[DFT-LDA] triclinic SrAs2Se3S (P1, No. 1), P1 ordering, 41% unlike pairs (remark: doubtful: it includes the strain energy of another functional's geometry): relative energy vs. the P1 ordering with 54% heteroatomic pairs = 7.258 meV per atom